fluorite-type CaF2 [Fm-3m, #225], interstitial Mo (Mo_i) diffusion, q = +2 | r2SCAN (remark: r2SCAN's barrier changed by -0.50 eV from the smaller supercell to the larger, so it may not be converged in the cell's size; The program warned of excitonic_instability at the lowest form or on the highest hop, so an electronic state may not be the lowest; At the highest saddle the closed shell isn't the lowest electronic state; If the spin changes on the way, to 2 unpaired electrons, the barrier in r2SCAN in the smaller cell could be as low as 3.77 eV; If the spin changes on the way, to 4 unpaired electrons, the barrier in r2SCAN could be as low as 2.74 eV; If the spin changes on the way, to 4 unpaired electrons, the barrier in HSE06 could be as low as 2.74 eV) | migration barrier (in all three dimensions): 4.08 eV
Al2Se3 [Cc], Al vacancy, site 4a at 0 0.08 0 | r2SCAN+rVV10 with HSE06 band edges (remark: further charges may be stable) | unpaired electrons (charge +1): 0.00 | unpaired electrons (charge -1): 0.00 | unpaired electrons (charge -2): 1 | unpaired electrons (charge -3): 0.00
ordered Hf0.5Zr0.5O2 [Pc, #7], oxygen–zirconium divacancy, ordered alloy structure | HSE06 (remark: the host may rearrange around v_O–v_Zr(0); v_Zr can rearrange into a lower defect) | binding energy (positive if they attract) (v_O(+2) + v_Zr(-2) → v_O–v_Zr(0)): 2.15 eV
β-Ga2O3 [C2/m, #12], Ga-site Li next to Ga-site Si | PBE0 | transition level above valence band (+1/0): 1.50 eV | transition level above valence band (0/-1): 1.71 eV
MgZn7Se8 [F-43m], interstitial Zn | r2SCAN with HSE06 band edges (remark: further charges may be stable) | transition level above valence band (+2/0): 1.99 eV | transition level below conduction band (+2/0): 0.50 eV
alpha-Ge, vacancy next to interstitial F | HSE06 | binding energy (positive if they attract) (v_Ge(0) + F_i(+1) → v_Ge–F_i(+1)): 1.71 eV | binding energy (positive if they attract) (v_Ge(-1) + F_i(+1) → v_Ge–F_i(0)): 1.83 eV | binding energy (positive if they attract) (v_Ge(0) + F_i(-1) → v_Ge–F_i(-1)): 1.58 eV | binding energy (positive if they attract) (v_Ge(-1) + F_i(-1) → v_Ge–F_i(-2)): 1.22 eV | binding energy (positive if they attract) (v_Ge(-2) + F_i(-1) → v_Ge–F_i(-3)): 0.81 eV
Ba8Al10O5(BO3)12 [P-1, #2], O-site F, lattice site 2i, frac. coords [0.06, 0.29, 0.87] | HSE06 | transition level above valence band (+1/-1): 4.66 eV | transition level below conduction band (+1/-1): 1.59 eV
B-Ta2O5, O vacancy, on the 8f position with (x, y, z) = (0.11, 0.45, 0.97) | r2SCAN with HSE06 band edges (remark: further charges may be stable) | unpaired electrons (charge +2): 0.00 | unpaired electrons (charge +1): 1 | unpaired electrons (charge 0): 0.00
CsMnI3 (11-20) [P63/mmc, #194], outermost layer half a plane of I, subsurface CsMnI | r2SCAN+U+rVV10 | filled surface states above valence top: 0.19 eV | tensile surface stress averaged over directions: -0.1 N/m
wurtzite GaN, Ga-site B next to interstitial Be | r2SCAN | transition level above valence band (+2/0): 2.28 eV
2H delafossite CuAlO2, O-site C, growth conditions giving the lowest defect formation energy | r2SCAN with HSE06 band edges | formation energy with Fermi level in mid gap: 7.11 eV
GdVxAl1−xO3 (x = 0.5) [Pnma, #62], random substitutional alloy | r2SCAN+U | mean nearest neighbour distances (V–O): 2.00 Å | mean nearest neighbour distances (Al–O): 1.93 Å
4H-SiC [P63mc], Be on Si's site next to P on C's site | HSE06 | binding energy (positive if they attract) (Be_Si(0) + P_C(+1) → Be_Si–P_C(+1)): 1.17 eV | binding energy (positive if they attract) (Be_Si(-1) + P_C(+1) → Be_Si–P_C(0)): 1.38 eV | binding energy (positive if they attract) (Be_Si(-2) + P_C(+1) → Be_Si–P_C(-1)): 1.83 eV
(VxAl1−x)2O3 (x = 0.75) [C2/c, #15], random substitutional alloy | r2SCAN+U | volume: 9.8 Å³/atom
wurtzite AlN [P63mc], Ge on Al's site next to Ti on Al's site | HSE06 (remark: shallow levels aren't counted) | highest stable charge: 2 e | lowest stable charge: -2 e
La3RuSi3 (010) [C2/m, #12], outermost layer La3RuSi3, subsurface La3RuSi3 | r2SCAN | work function: 3.21 eV
diamond-cubic Si [Fd-3m, #227], interstitial Fe (Fe_i) diffusion, q = +1, unpaired electrons: 3 | r2SCAN (remark: The lowest form's or the saddle's largest moves, in the smaller cell and then in HSE06, add up to over 0.8 Å, so HSE06's value is less sure) | migration barrier (in all three dimensions): 0.60 eV
Bi4V2O11 [P-1], F on O's site, site 2i at 0.02 0.76 0.49, in the growth that favours it most | r2SCAN with HSE06 band edges (remark: further charges may be stable) | formation energy with Fermi level in mid gap: -0.27 eV
TaRuSb [F-43m], O on Sb's site | r2SCAN with HSE06 band edges (remark: further charges may be stable) | zero phonon line (electron capture at charge 0): 0.72 eV | relaxation energy (electron capture at charge 0): 0.06 eV | emission peak if radiative (electron capture at charge 0): 0.65 eV | emission width at 300 K (electron capture at charge 0): 0.14 eV
ordered Sc0.5Al0.5N [Pmc21, #26], Al vacancy | r2SCAN with HSE06 band edges | emission width at 300 K (electron capture at charge -2): 0.57 eV
orthorhombic GeS, Ge-site Al, growth conditions giving the lowest defect formation energy | r2SCAN+rVV10 with HSE06 band edges | formation energy with Fermi level at valence band top (charge +1): 0.95 eV | formation energy with Fermi level at valence band top (charge 0): 1.74 eV | formation energy with Fermi level at valence band top (charge -1): 2.69 eV
pyrite-type SiP2, As at infinite dilution | r2SCAN (remark: it replaces P) | heat of solution at saturation: 0.37 eV | change of volume: 3.9 Å³ per solute atom
fluor-topaz (Al2SiO4F2), (110) surface, outermost layer half a plane of O, subsurface Al, O, O, SiF2, AlO, AlO, SiF2, O, O, Al, 2 O and Al | r2SCAN | outer atoms move out from slab middle (O): -0.16 Å
Ba2InNbO6 [Fm-3m, #225], Ba vacancy, growth conditions giving the lowest defect formation energy | r2SCAN with HSE06 band edges (remark: further charges may be stable) | formation energy with Fermi level in mid gap: 0.40 eV
Ca2ZnSi2O7 [P-421m], (100) surface, ending in O over Ca | r2SCAN | outer atoms move out from slab middle (O): -0.26 Å
ZnSeO3 [Pnma, #62], Zn-site Cu | r2SCAN with HSE06 band edges | zero phonon line (hole capture at charge -1): 2.70 eV | relaxation energy (hole capture at charge -1): 0.72 eV | mean phonon energy (hole capture at charge -1): 55 meV | lower bound on the Huang Rhys factor (hole capture at charge -1): 13.2 | classical barrier to nonradiative capture (hole capture at charge -1): 1.35 eV | emission peak if radiative (hole capture at charge -1): 1.98 eV
Ca5Sn2As6 [Pbam, #55], Sn-site Al, growth conditions giving the lowest defect formation energy | r2SCAN+rVV10 with HSE06 band edges | formation energy with Fermi level in mid gap: -0.09 eV
Cu3PSe4 [Pmn21, #31], Se-site Sb, Wyckoff 4b, (x, y, z) = (0.24, 0.66, 0.62) | r2SCAN with HSE06 band edges | transition level above valence band (0/-1): 0.18 eV | transition level below conduction band (0/-1): 0.88 eV
SrZr4(AsO4)6 [R-3, #148], As-site Mo | r2SCAN with HSE06 band edges (remark: further charges may be stable) | zero phonon line (hole capture at charge -1): 3.68 eV | relaxation energy (hole capture at charge -1): 2.04 eV | mean phonon energy (hole capture at charge -1): 50 meV | classical barrier to nonradiative capture (hole capture at charge -1): 0.33 eV | emission peak if radiative (hole capture at charge -1): 1.64 eV | emission width at 300 K (hole capture at charge -1): 0.87 eV
beta-Sr2SiO4 [P21/c], (10-1) surface, ending in 2 O over O, from the bulk band edges | r2SCAN | ionization energy: 5.67 eV
ordered Mg0.75Zn0.25O (102) [Pmmm, #47], outermost layer Mg3ZnO4, subsurface Mg3ZnO4 | r2SCAN | outer atoms move out from slab middle (O): 0.02 Å | outer atoms move out from slab middle (Mg): -0.02 Å | outer atoms move out from slab middle (Zn): -0.03 Å
LiInSe2 [Pna21], Mg on In's site | r2SCAN+rVV10 with HSE06 band edges | transition level above valence band (0/-1): 0.55 eV | transition level below conduction band (0/-1): 2.10 eV